First-principles data

a-InGaZnO4 cooled at a rate of 270 × 10¹² K/s, O atom (of a hydroxyl; neighbours Ga at 1.85 Å (which has 4 O), Ga at 1.99 Å (5 O); H at 0.982 Å; 0.98 Å from the defect) at interstitial H (charge +1; as a hydroxyl; nearest metals Ga at 2.3 Å, Zn at 2.5 Å, Zn at 2.6 Å, Ga at 2.6 Å and Zn at 2.8 Å)
functional: r2SCAN ΔSCF
remark: a learned potential made the glass; includes a lasting rearrangement of the glass; without the cell's charged background, about 0.2 eV higher per unit of positive charge
core-level O 1s binding-energy shift (relative to its element's mean in the defect-free film): 1.65 eV